First-principles data

With PBEsol, we obtain for ordered YSc$_{0.5}$In$_{0.5}$N$_2$ (#65) a heat of formation of -1.37 eV per atom.
With r2SCAN, we obtain for Cd$_3$ZnMg$_2$Se$_2$Te$_4$ (#5) a heat of formation of -0.82 eV per atom.
Calculations on intermetallic CaLaMg$_4$ (#71) with PET-OMat-S (machine-learned potential) yield a heat of formation of -0.05 eV per atom.
With HSE06, we obtain for half-Heusler IrNbGe a heat of formation of -0.83 eV per atom.